Calculated properties

1. Fe5Al3B2 in P4/mbm, tetragonal, (110) slab: r2SCAN (remark: on the Fe2Al side of (110), next to Fe) dissociation barrier of adsorbed N2 (r2SCAN) 1.55 eV, energy barrier for dissociating gaseous N2 on the surface (r²SCAN) 0.76 eV, r2SCAN dissociative adsorption energy of N2 (adjacent fragments) 0.37 eV, energy of the N2 dissociation transition state with the r2SCAN functional 0.764 eV
2. Ta2GaC MAX phase in P63/mmc, (0001) surface: r2SCAN (remark: on the Ta side of (0001), next to Ta) dissociation barrier of adsorbed N2 (r2SCAN) 0.68 eV, r2SCAN dissociative adsorption energy of N2 (adjacent fragments) -5.31 eV
3. MnAl3 in I4/mmm, tetragonal, (112) slab: r2SCAN (remark: on (112), next to Al and Mn) dissociation barrier of adsorbed N2 (r2SCAN) 1.61 eV, energy barrier for dissociating gaseous N2 on the surface (r²SCAN) 1.44 eV, r2SCAN dissociative adsorption energy of N2 (adjacent fragments) -1.47 eV, energy of the N2 dissociation transition state with the r2SCAN functional 1.440 eV
4. L10 FePd, (101) slab: r2SCAN (remark: on (101), next to Fe and Pd) dissociation barrier of adsorbed N2 (r2SCAN) 2.46 eV, energy barrier for dissociating gaseous N2 on the surface (r²SCAN) 2.25 eV, r2SCAN dissociative adsorption energy of N2 (adjacent fragments) 1.57 eV, energy of the N2 dissociation transition state with the r2SCAN functional 2.246 eV
5. W2In in P-3m1, trigonal, (01-11) slab: r2SCAN (remark: on (01−11), next to In and W) dissociation barrier of adsorbed N2 (r2SCAN) 1.02 eV, energy of the N2 dissociation transition state with the r2SCAN functional 0.202 eV
6. Ca5Ir in Pnma, orthorhombic, (010) slab: r2SCAN (remark: on (010), next to Ca and Ir) dissociation barrier of adsorbed N2 (r2SCAN) 1.27 eV, r2SCAN dissociative adsorption energy of N2 (adjacent fragments) -2.24 eV
7. Hf4MnZn3 in P4/mmm, tetragonal, (001) slab: r2SCAN (remark: on the Hf side of (001), next to Hf and Mn) dissociation barrier of adsorbed N2 (r2SCAN) 0.25 eV, r2SCAN dissociative adsorption energy of N2 (adjacent fragments) -7.29 eV
8. Ba2Ca2Bi3 in C2/m, monoclinic, (10-1) slab: r2SCAN (remark: on (10−1), next to Ba, Bi and Ca) dissociation barrier of adsorbed N2 (r2SCAN) 2.87 eV, energy barrier for dissociating gaseous N2 on the surface (r²SCAN) 2.62 eV, r2SCAN dissociative adsorption energy of N2 (adjacent fragments) 1.72 eV, energy of the N2 dissociation transition state with the r2SCAN functional 2.618 eV
9. MoRhP in Pnma, orthorhombic, (210) slab: r2SCAN (remark: on (210), next to Mo and P) dissociation barrier of adsorbed N2 (r2SCAN) 2.00 eV, energy barrier for dissociating gaseous N2 on the surface (r²SCAN) 1.13 eV, r2SCAN dissociative adsorption energy of N2 (adjacent fragments) -0.53 eV, energy of the N2 dissociation transition state with the r2SCAN functional 1.130 eV
10. Ta3B2 in P4/mbm, tetragonal, (201) slab: r2SCAN (remark: on (201), next to B and Ta) dissociation barrier of adsorbed N2 (r2SCAN) 0.42 eV, r2SCAN dissociative adsorption energy of N2 (adjacent fragments) -3.25 eV, energy of the N2 dissociation transition state with the r2SCAN functional -1.113 eV